Calculations on BaGdCuTe3 in Cmcm, orthorhombic (at 300 K) with r²SCAN+rVV10 yield a κL ∥ a (within one 100 nm grain) of 1.9 W/mK, a b-axis lattice thermal conductivity of a single 100 nm grain of 0.65 W/mK and a lattice thermal conductivity along the c axis within a single 100 nm grain of 1.1 W/mK.
Calculations on AlSnO3 in P-31m, trigonal (at 600 K) with DFT (r2SCAN) yield a κL ∥ a (within one 100 nm grain) of 6.6 W/mK, a b-axis lattice thermal conductivity of a single 100 nm grain of 6.6 W/mK and a lattice thermal conductivity along the c axis within a single 100 nm grain of 3.1 W/mK.